Computed values

* zinc-blende GaP (space group F-43m), vacancy of Ga, charge -1, spin 1, about C3v symmetry, nucleus: P with 4 Ga at 2.36 to 2.39 Å, 3.91 Å from the atom with the most spin, mean of 6 alike: PBEsol on HSE06 geometries (remark: the isotropic part lacks core polarization; in a test radical the isotropic part was over 25% off the all-electron value) isotropic component of the phosphorus-31 hyperfine tensor 14.4 MHz, anisotropic part of the ³¹P hyperfine tensor, (A∥ − a_iso)/2 8.33 MHz
* zinc-blende InP (space group F-43m), phosphorus–indium divacancy, charge -1, spin 1/2, about C3v symmetry, nucleus: P with 4 In at 2.56 Å, 6.32 Å from the atom with the most spin, mean of 6 alike: PBEsol on HSE06 geometries (remark: this charge is never the stable one; the isotropic part lacks core polarization; in a test radical the isotropic part was over 25% off the all-electron value) isotropic component of the phosphorus-31 hyperfine tensor 12.5 MHz, anisotropic part of the ³¹P hyperfine tensor, (A∥ − a_iso)/2 2.40 MHz